Computed values

[MS0] CdSbP (space group C2), (100) surface, 4.4 Å film: E_vac − E_CBM = 3.43 eV
[HSE06] Fe₆Ge₂P (space group No. 189): calculated bandgap energy = 0.00 eV